First-principles data

Crystal	Space group	System	Method	Result
ScZrW4	F-43m	-1.5% biaxial strain in the (111) plane	PET-OMAD-S (machine-learned potential)	lowest zone-center optical phonon frequency (negative if imaginary) 138.4 1/cm
PdPtAuCu2	Cm	P = 5 GPa	EAM (force field)	lowest zone-center optical phonon frequency (negative if imaginary) 97.14 1/cm
Y2AuGe	Amm2	at the lattice parameters of Y2PdGe	HSE	lowest zone-center optical phonon frequency (negative if imaginary) 86.82 1/cm
delafossite PdCoO2	R-3m	+1.2% equibiaxial strain in (0001)	GGA-PBEsol	lowest zone-center optical phonon frequency (negative if imaginary) 161.6 1/cm
VPd2Pt	P4/mmm	(100)-plane biaxial strain: -2.4%, cell clamped out of plane	SevenNet-l3i5 (machine-learned potential)	lowest zone-center optical phonon frequency (negative if imaginary) 59.61 1/cm
V3C2N	Immm	-	HSE	lowest zone-center optical phonon frequency (negative if imaginary) -172.3 1/cm
Sr2Sc2O5	C2/m	-	GGA-PBEsol	lowest zone-center optical phonon frequency (negative if imaginary) 112.8 1/cm; mean electronic dielectric constant ε∞ 4.294; isotropic average of the lattice thermal conductivity tensor at 300 K 5.129 W m⁻¹ K⁻¹; isotropic average of the lattice thermal conductivity tensor at 300 K in the absence of isotopic disorder 5.134 W m⁻¹ K⁻¹; directionally averaged long-wavelength refractive index 2.072
CaWF6	P312	-	PET-MAD-S 1.6 (machine-learned potential)	lowest zone-center optical phonon frequency (negative if imaginary) 74.70 1/cm